Fr2LiEuCl6 [Fm-3m] was studied in r2SCAN+rVV10, where its net spin moment equals 0.60 μB/atom.
Au2LaPt3 [P6/mmm] was studied in DFT (r2SCAN) (remark: metallic, and in good metals electrons carry most of the heat), where its bulk-to-shear modulus ratio equals 2.79, its longitudinal sound velocity equals 3.93 km/s, its S-wave velocity VS equals 1.94 km/s, its average sound velocity equals 2.17 km/s, its T_Debye equals 240 K and its κph,min equals 0.60 W/m-K.